Computed values

1. 4H-SiC in P63mc, W on Si's site, 4H polytype, quasi-cubic (k) Si site, neutral, 2 unpaired electrons, averaged over directions: PBEsol (partly with r²SCAN force constants) + T-matrix and Boltzmann transport (remark: the same calculation in r2SCAN missed its lab check; leaves out scattering by the defect's spin or reorientation; rough, as it's largely extrapolated to long waves; from a small supercell, whose images affect the defect strongly) phonon thermal conductivity at 300 K and a defect density of 1 × 10²¹ cm⁻³ 34.5 W m⁻¹ K⁻¹
2. AlAs, substitutional hydrogen impurity at the arsenic site, q = +2, H relaxed off-site, no electron–phonon scattering, defect density 1e20 cm⁻³: HSE06 (partly with r²SCAN force constants) + T-matrix and Boltzmann transport (remark: the same calculation in r2SCAN missed its lab check on dopants that give free carriers) LTC at 300 K with the defect modelled solely by its mass difference ΔM 55.6 W m⁻¹ K⁻¹
3. zinc-blende AlP in F-43m, Si on P's site, charge -1, no free-carrier scattering, 1e20 defects/cm³: r²SCAN + T-matrix and Boltzmann transport (remark: this method missed its lab check on dopants that give free carriers; the defect's scattering is probably a little low; the change in the bonds probably reaches beyond the atoms calculated) lattice thermal conductivity at 300 K with a boundary scattering length of 20 nm 13.3 W m⁻¹ K⁻¹, lattice thermal conductivity at 300 K with a boundary scattering length of 100 nm 32.1 W m⁻¹ K⁻¹, lattice thermal conductivity at 300 K with a boundary scattering length of 1000 nm 63.6 W m⁻¹ K⁻¹
4. beta-Si3N4 in P63/m, substitutional aluminum impurity at the silicon site, charge state -1, free-carrier scattering neglected, defect concentration 1 × 10²⁰ cm⁻³, directionally averaged: r²SCAN + T-matrix and Boltzmann transport (remark: this method missed its lab check on dopants that give free carriers; the defect's scattering is probably a little low; this method makes the pure crystal's conductivity far too high) lattice thermal conductivity at 300 K with a boundary scattering length of 20 nm 22.3 W m⁻¹ K⁻¹, lattice thermal conductivity at 300 K with a boundary scattering length of 100 nm 53.4 W m⁻¹ K⁻¹, lattice thermal conductivity at 300 K with a boundary scattering length of 1000 nm 110 W m⁻¹ K⁻¹
5. MgO, substitutional nitrogen impurity at the oxygen site, defects of charge -1 at 1 × 10²⁰ cm⁻³, no scattering by free electrons or holes: HSE06 (partly with r²SCAN force constants) + T-matrix and Boltzmann transport (remark: the same calculation in r2SCAN missed its lab check on dopants that give free carriers) LTC at 300 K with the defect modelled solely by its mass difference ΔM 54.8 W m⁻¹ K⁻¹
6. ZnO, substitutional carbon impurity at the zinc site, +2 charge state, C relaxed off-center, excluding scattering by free carriers, orientationally averaged: r²SCAN + T-matrix and Boltzmann transport (remark: this method missed its lab check on dopants that give free carriers; the defect's scattering is probably a little low; rough, as an atom is too loosely held to be harmonic) lattice heat conductivity for 1 × 10¹⁷ defects per cubic centimetre at 300 K 47.8 W m⁻¹ K⁻¹, phonon heat conductivity for 1 × 10¹⁸ defects per cubic centimetre at 300 K 45.4 W m⁻¹ K⁻¹, 300 K lattice thermal conductivity at a defect density of 1E19 cm-3 34.5 W m⁻¹ K⁻¹, lattice thermal conductivity (LTC) with 1 × 10^20 defects/cm^3 at T = 300 K 15.9 W m⁻¹ K⁻¹, phonon thermal conductivity at 300 K and a defect density of 1 × 10²¹ cm⁻³ 4.68 W m⁻¹ K⁻¹
7. AlN, substitutional iron impurity at the aluminum site, orientation-averaged, defect charge +1, spin moment 4 μB, concentration 1·10²⁰ cm⁻³, neglecting scattering by free electrons and holes: HSE06 (partly with r²SCAN force constants) + T-matrix and Boltzmann transport (remark: the same calculation in r2SCAN missed its lab check on dopants that give free carriers; the defect's scattering is probably a little low; leaves out scattering by the defect's spin or reorientation) LTC at 300 K with the defect modelled solely by changes in interatomic force constants 206 W m⁻¹ K⁻¹
8. alpha-Al2O3 in R-3c, substitutional nickel impurity at the aluminum site, charge state +1, free-carrier scattering neglected, directionally averaged: r²SCAN + T-matrix and Boltzmann transport (remark: this method missed its lab check on dopants that give free carriers; the defect's scattering is probably a little low) lattice heat conductivity for 1 × 10¹⁷ defects per cubic centimetre at 300 K 39.5 W m⁻¹ K⁻¹, phonon heat conductivity for 1 × 10¹⁸ defects per cubic centimetre at 300 K 39.5 W m⁻¹ K⁻¹, 300 K lattice thermal conductivity at a defect density of 1E19 cm-3 39.1 W m⁻¹ K⁻¹, lattice thermal conductivity (LTC) with 1 × 10^20 defects/cm^3 at T = 300 K 36.0 W m⁻¹ K⁻¹, phonon thermal conductivity at 300 K and a defect density of 1 × 10²¹ cm⁻³ 24.3 W m⁻¹ K⁻¹
9. cassiterite (SnO2), substitutional gold impurity at the tin site, charge state +1, free-carrier scattering neglected, defect concentration 1 × 10²⁰ cm⁻³, directionally averaged: r²SCAN + T-matrix and Boltzmann transport (remark: this method missed its lab check on dopants that give free carriers) LTC at 300 K with the defect modelled solely by its mass difference ΔM 40.6 W m⁻¹ K⁻¹
10. zinc-blende InP in F-43m, Te on P's site, charge +1, no free-carrier scattering: r²SCAN + T-matrix and Boltzmann transport (remark: this method missed its lab check on dopants that give free carriers; the defect's scattering is probably a little low) lattice heat conductivity for 1 × 10¹⁷ defects per cubic centimetre at 300 K 63.7 W m⁻¹ K⁻¹, phonon heat conductivity for 1 × 10¹⁸ defects per cubic centimetre at 300 K 59.9 W m⁻¹ K⁻¹, 300 K lattice thermal conductivity at a defect density of 1E19 cm-3 45.1 W m⁻¹ K⁻¹, lattice thermal conductivity (LTC) with 1 × 10^20 defects/cm^3 at T = 300 K 25.5 W m⁻¹ K⁻¹, phonon thermal conductivity at 300 K and a defect density of 1 × 10²¹ cm⁻³ 11.2 W m⁻¹ K⁻¹
11. zinc-blende Ge0.5Si0.5, magnesium interstitial, ordered model, q = +2, n_def = 1×10²⁰ cm⁻³, without phonon-carrier scattering: PBEsol (partly with r²SCAN force constants) + T-matrix and Boltzmann transport (remark: the same calculation in r2SCAN missed its lab check on dopants that give free carriers; the real, disordered material conducts heat much less well) κL (300 K, massless defect, IFC perturbation only) 80.3 W m⁻¹ K⁻¹
12. GaAs, substitutional oxygen impurity at the arsenic site, O relaxes away from the ideal site, net defect charge -1, phonon scattering by carriers not included: r²SCAN + T-matrix and Boltzmann transport (remark: this method missed its lab check on dopants that give free carriers; the defect's scattering is probably a little low; rough, as a distortion around the defect is nearly unstable) lattice heat conductivity for 1 × 10¹⁷ defects per cubic centimetre at 300 K 42.3 W m⁻¹ K⁻¹, phonon heat conductivity for 1 × 10¹⁸ defects per cubic centimetre at 300 K 40.5 W m⁻¹ K⁻¹, 300 K lattice thermal conductivity at a defect density of 1E19 cm-3 31.7 W m⁻¹ K⁻¹, lattice thermal conductivity (LTC) with 1 × 10^20 defects/cm^3 at T = 300 K 14.4 W m⁻¹ K⁻¹, phonon thermal conductivity at 300 K and a defect density of 1 × 10²¹ cm⁻³ 3.88 W m⁻¹ K⁻¹